First-principles data

normal spinel MgAl2O4, interstitial Au (Au_i) by DD-RSH-CAM => distance from the Au atom to its nearest neighbour, O (charge +5) 1.92 Å, distance from the Au atom to its nearest neighbour, O (charge +4) 1.95 Å, distance from the Au atom to its nearest neighbour, O (charge +3) 1.84 Å, distance from the Au atom to its nearest neighbour, O (charge +2) 1.86 Å, distance from the Au atom to its nearest neighbour, O (charge +1) 1.88 Å, distance from the Au atom to its nearest neighbour, O (charge -1) 2.25 Å